[r2SCAN] (111)-oriented BaRe₂Si₂ surface in Fddd: work function = 2.79 eV
[r2SCAN] (321)-oriented In₄Bi₃ surface in I-43d: surface energy = 0.35 J/m2